First-principles data

Formula, Case, Method, Remark, Result
an isolated pair of neutral Mn and Kr atoms, "lowest electronic state found, the interaction energy over the bare nuclei's repulsion", scalar-relativistic r2SCAN, not checked against measurements, screening function (0.25 Å apart) 0.181; screening function (0.3 Å apart) 0.143; screening function (0.35 Å apart) 0.113; screening function (0.4 Å apart) 0.0881; screening function (0.45 Å apart) 0.0701; screening function (0.5 Å apart) 0.0570
"Na–Sr pair (neutral atoms, isolated)", "screened-to-unscreened ratio of the internuclear potential, for the lowest state found", scalar-relativistic r2SCAN, not checked against measurements, screening function (0.5 Å apart) 0.0732; screening function (0.6 Å apart) 0.0509; screening function (0.7 Å apart) 0.0348; screening function (0.8 Å apart) 0.0246; screening function (0.9 Å apart) 0.0181; screening function (1 Å apart) 0.0138
"Cl–Ir pair (neutral atoms, isolated)", "screened-to-unscreened ratio of the internuclear potential, for the lowest state found", scalar-relativistic r2SCAN, not checked against measurements, screening function (0.3 Å apart) 0.121; screening function (0.35 Å apart) 0.0948; screening function (0.4 Å apart) 0.0749; screening function (0.45 Å apart) 0.0594; screening function (0.5 Å apart) 0.0476; screening function (0.6 Å apart) 0.0316
"Si–Te pair (neutral atoms, isolated)", "screened-to-unscreened ratio of the internuclear potential, for the lowest state found", scalar-relativistic r2SCAN, not checked against measurements, screening function (2 Å apart) -0.000676
"O–Ru pair (neutral atoms, isolated)", "screened-to-unscreened ratio of the internuclear potential, for the lowest state found", scalar-relativistic r2SCAN, not checked against measurements, screening function (0.15 Å apart) 0.340; screening function (0.2 Å apart) 0.266; screening function (0.25 Å apart) 0.207; screening function (0.3 Å apart) 0.162; screening function (0.35 Å apart) 0.128; screening function (0.4 Å apart) 0.104
an isolated pair of neutral Al and Br atoms, "lowest electronic state found, the interaction energy over the bare nuclei's repulsion", scalar-relativistic r2SCAN, not checked against measurements, screening function (0.5 Å apart) 0.0717; screening function (0.6 Å apart) 0.0496; screening function (0.7 Å apart) 0.0337; screening function (0.8 Å apart) 0.0236; screening function (0.9 Å apart) 0.0172; screening function (1 Å apart) 0.0128
an isolated pair of neutral Os and Pb atoms, "lowest electronic state found, the interaction energy over the bare nuclei's repulsion", scalar-relativistic r2SCAN, not checked against measurements, screening function (0.45 Å apart) 0.0408; screening function (0.5 Å apart) 0.0315; screening function (0.6 Å apart) 0.0196; screening function (0.7 Å apart) 0.0128; screening function (0.8 Å apart) 0.00856; screening function (0.9 Å apart) 0.00583
"Cl–Pd pair (neutral atoms, isolated)", "screened-to-unscreened ratio of the internuclear potential, for the lowest state found", scalar-relativistic r2SCAN, not checked against measurements, screening function (0.25 Å apart) 0.185; screening function (0.3 Å apart) 0.148; screening function (0.35 Å apart) 0.119; screening function (0.4 Å apart) 0.0949; screening function (0.45 Å apart) 0.0765; screening function (0.5 Å apart) 0.0626
"C–Cr pair (neutral atoms, isolated)", "screened-to-unscreened ratio of the internuclear potential, for the lowest state found", scalar-relativistic r2SCAN, not checked against measurements, screening function (1.4 Å apart) -0.00137
"N–Ti pair (neutral atoms, isolated)", "screened-to-unscreened ratio of the internuclear potential, for the lowest state found", scalar-relativistic r2SCAN, not checked against measurements; r2SCAN's free Ti atom has a configuration that isn't the lowest in CCSD(T), screening function (1.3 Å apart) -0.00137; screening function (1.4 Å apart) -0.00259
an isolated pair of neutral Y and W atoms, "lowest electronic state found, the interaction energy over the bare nuclei's repulsion", scalar-relativistic r2SCAN, "not checked against measurements; lacks spin-orbit coupling, which matters here", screening function (1.8 Å apart) 9.57e-05; screening function (2 Å apart) -4.28e-05; screening function (2.2 Å apart) -9.84e-05
"Ti–Cr pair (neutral atoms, isolated)", "screened-to-unscreened ratio of the internuclear potential, for the lowest state found", scalar-relativistic r2SCAN, not checked against measurements; r2SCAN's free Ti atom has a configuration that isn't the lowest in CCSD(T), screening function (0.8 Å apart) 0.0165; screening function (0.9 Å apart) 0.0107; screening function (1 Å apart) 0.00692; screening function (1.1 Å apart) 0.00435; screening function (1.2 Å apart) 0.00258; screening function (1.3 Å apart) 0.00139
"Ca–Sn pair (neutral atoms, isolated)", "screened-to-unscreened ratio of the internuclear potential, for the lowest state found", scalar-relativistic r2SCAN, not checked against measurements, screening function (0.6 Å apart) 0.0422; screening function (0.7 Å apart) 0.0288; screening function (0.8 Å apart) 0.0203; screening function (0.9 Å apart) 0.0149; screening function (1 Å apart) 0.0111; screening function (1.1 Å apart) 0.00840
"Co–Kr pair (neutral atoms, isolated)", "screened-to-unscreened ratio of the internuclear potential, for the lowest state found", scalar-relativistic r2SCAN, not checked against measurements; r2SCAN's free Co atom has a configuration that isn't the lowest in CCSD(T), screening function (0.9 Å apart) 0.0113; screening function (1 Å apart) 0.00771; screening function (1.1 Å apart) 0.00534; screening function (1.2 Å apart) 0.00374; screening function (1.3 Å apart) 0.00263; screening function (1.4 Å apart) 0.00182
"K–Se pair (neutral atoms, isolated)", "screened-to-unscreened ratio of the internuclear potential, for the lowest state found", scalar-relativistic r2SCAN, not checked against measurements, screening function (0.5 Å apart) 0.0654; screening function (0.6 Å apart) 0.0436; screening function (0.7 Å apart) 0.0311; screening function (0.8 Å apart) 0.0231; screening function (0.9 Å apart) 0.0173; screening function (1 Å apart) 0.0128
"N–Cd pair (neutral atoms, isolated)", "screened-to-unscreened ratio of the internuclear potential, for the lowest state found", scalar-relativistic r2SCAN, not checked against measurements, screening function (0.15 Å apart) 0.341; screening function (0.2 Å apart) 0.266; screening function (0.25 Å apart) 0.207; screening function (0.3 Å apart) 0.162; screening function (0.35 Å apart) 0.130; screening function (0.4 Å apart) 0.106
"Si–Ni pair (neutral atoms, isolated)", "screened-to-unscreened ratio of the internuclear potential, for the lowest state found", scalar-relativistic r2SCAN, not checked against measurements, screening function (1.1 Å apart) 0.00592; screening function (1.2 Å apart) 0.00383; screening function (1.3 Å apart) 0.00237; screening function (1.4 Å apart) 0.00126; screening function (1.5 Å apart) 0.000439; screening function (1.6 Å apart) -0.000151
"Sc–Lu pair (neutral atoms, isolated)", "screened-to-unscreened ratio of the internuclear potential, for the lowest state found", scalar-relativistic r2SCAN, not checked against measurements, screening function (0.3 Å apart) 0.118; screening function (0.35 Å apart) 0.0919; screening function (0.4 Å apart) 0.0719; screening function (0.45 Å apart) 0.0562; screening function (0.5 Å apart) 0.0444; screening function (0.6 Å apart) 0.0290
"Ne–Ni pair (neutral atoms, isolated)", "screened-to-unscreened ratio of the internuclear potential, for the lowest state found", scalar-relativistic r2SCAN, not checked against measurements, screening function (0.45 Å apart) 0.0832; screening function (0.5 Å apart) 0.0665; screening function (0.6 Å apart) 0.0443; screening function (0.7 Å apart) 0.0308; screening function (0.8 Å apart) 0.0217; screening function (0.9 Å apart) 0.0150
"N–K pair (neutral atoms, isolated)", "screened-to-unscreened ratio of the internuclear potential, for the lowest state found", scalar-relativistic r2SCAN, not checked against measurements, screening function (0.8 Å apart) 0.0299; screening function (0.9 Å apart) 0.0193; screening function (1 Å apart) 0.0125; screening function (1.1 Å apart) 0.00827; screening function (1.2 Å apart) 0.00567; screening function (1.3 Å apart) 0.00406
"Kr–Rb pair (neutral atoms, isolated)", "screened-to-unscreened ratio of the internuclear potential, for the lowest state found", scalar-relativistic r2SCAN, not checked against measurements, screening function (0.3 Å apart) 0.133; screening function (0.35 Å apart) 0.105; screening function (0.4 Å apart) 0.0831; screening function (0.45 Å apart) 0.0673; screening function (0.5 Å apart) 0.0559; screening function (0.6 Å apart) 0.0364
an isolated pair of neutral Sb and Au atoms, "lowest electronic state found, the interaction energy over the bare nuclei's repulsion", scalar-relativistic r2SCAN, not checked against measurements, screening function (0.9 Å apart) 0.00808; screening function (1 Å apart) 0.00570; screening function (1.1 Å apart) 0.00405; screening function (1.2 Å apart) 0.00287; screening function (1.3 Å apart) 0.00199; screening function (1.4 Å apart) 0.00136
"Al–Sn pair (neutral atoms, isolated)", "screened-to-unscreened ratio of the internuclear potential, for the lowest state found", scalar-relativistic r2SCAN, not checked against measurements, screening function (0.2 Å apart) 0.245; screening function (0.25 Å apart) 0.189; screening function (0.3 Å apart) 0.151; screening function (0.35 Å apart) 0.122; screening function (0.45 Å apart) 0.0801; screening function (0.5 Å apart) 0.0656
an isolated pair of neutral Si and S atoms, "lowest electronic state found, the interaction energy over the bare nuclei's repulsion", scalar-relativistic r2SCAN, not checked against measurements, screening function (0.4 Å apart) 0.136; screening function (0.45 Å apart) 0.113; screening function (0.5 Å apart) 0.0922; screening function (0.6 Å apart) 0.0633; screening function (0.7 Å apart) 0.0453; screening function (0.8 Å apart) 0.0335
"Ba–Os pair (neutral atoms, isolated)", "screened-to-unscreened ratio of the internuclear potential, for the lowest state found", scalar-relativistic r2SCAN, "not checked against measurements; lacks spin-orbit coupling, which matters here", screening function (2 Å apart) -3.77e-05; screening function (2.2 Å apart) -9.69e-05
an isolated pair of neutral H and Li atoms, "lowest electronic state found, the interaction energy over the bare nuclei's repulsion", scalar-relativistic r2SCAN, not checked against measurements, screening function (0.6 Å apart) 0.164; screening function (0.7 Å apart) 0.116; screening function (0.8 Å apart) 0.0731; screening function (0.9 Å apart) 0.0357; screening function (1 Å apart) 0.00415; screening function (1.1 Å apart) -0.0219
"Mg–I pair (neutral atoms, isolated)", "screened-to-unscreened ratio of the internuclear potential, for the lowest state found", scalar-relativistic r2SCAN, not checked against measurements, screening function (0.2 Å apart) 0.243; screening function (0.25 Å apart) 0.188; screening function (0.3 Å apart) 0.150; screening function (0.35 Å apart) 0.122; screening function (0.4 Å apart) 0.0987; screening function (0.45 Å apart) 0.0804
"Ag–La pair (neutral atoms, isolated)", "screened-to-unscreened ratio of the internuclear potential, for the lowest state found", scalar-relativistic r2SCAN, not checked against measurements, screening function (0.35 Å apart) 0.0868; screening function (0.4 Å apart) 0.0691; screening function (0.45 Å apart) 0.0559; screening function (0.5 Å apart) 0.0457; screening function (0.6 Å apart) 0.0305; screening function (0.7 Å apart) 0.0207
"C–Rb pair (neutral atoms, isolated)", "screened-to-unscreened ratio of the internuclear potential, for the lowest state found", scalar-relativistic r2SCAN, not checked against measurements, screening function (0.125 Å apart) 0.408; screening function (0.15 Å apart) 0.353; screening function (0.2 Å apart) 0.272; screening function (0.25 Å apart) 0.219; screening function (0.3 Å apart) 0.180; screening function (0.35 Å apart) 0.145
"Li–Ne pair (neutral atoms, isolated)", "screened-to-unscreened ratio of the internuclear potential, for the lowest state found", scalar-relativistic r2SCAN, not checked against measurements, screening function (0.05 Å apart) 0.730; screening function (0.07 Å apart) 0.658; screening function (0.1 Å apart) 0.569; screening function (0.125 Å apart) 0.505; screening function (0.15 Å apart) 0.448; screening function (0.2 Å apart) 0.352
"Al–Sc pair (neutral atoms, isolated)", "screened-to-unscreened ratio of the internuclear potential, for the lowest state found", scalar-relativistic r2SCAN, not checked against measurements, screening function (1 Å apart) 0.0189; screening function (1.1 Å apart) 0.0137; screening function (1.2 Å apart) 0.00962; screening function (1.3 Å apart) 0.00677; screening function (1.4 Å apart) 0.00480; screening function (1.5 Å apart) 0.00343
"S–V pair (neutral atoms, isolated)", "screened-to-unscreened ratio of the internuclear potential, for the lowest state found", scalar-relativistic r2SCAN, not checked against measurements; r2SCAN's free V atom has a configuration that isn't the lowest in CCSD(T), screening function (0.8 Å apart) 0.0271; screening function (0.9 Å apart) 0.0183; screening function (1 Å apart) 0.0124; screening function (1.1 Å apart) 0.00863; screening function (1.2 Å apart) 0.00595; screening function (1.3 Å apart) 0.00382